Computed values

rhombohedral Zr₂PS₂ in R-3m, rhombohedral by r2SCAN meta-GGA -> theoretical density 4.24 g cm⁻³, E_hull (compound itself excluded from the hull) 30 meV/atom, cohesive energy (E_coh) 5.80 eV atom⁻¹, DOS at the Fermi level 0.35 per eV per atom